Within r²SCAN, Rb2(NO2)Cl (space group Pmc21) is found to have a clamped-ion permittivity ε∞ computed with the r2SCAN functional of 2.44.
Within r²SCAN, spinel Y2CdSe4 is found to have a clamped-ion permittivity ε∞ computed with the r2SCAN functional of 6.40.
monoclinic nickel diphosphide was studied in r²SCAN, where its clamped-ion permittivity ε∞ computed with the r2SCAN functional equals 21.81.
Within r²SCAN, tetragonal Cs3Hg2F7 (space group I4/mmm, tetragonal) is found to have a clamped-ion permittivity ε∞ computed with the r2SCAN functional of 2.74.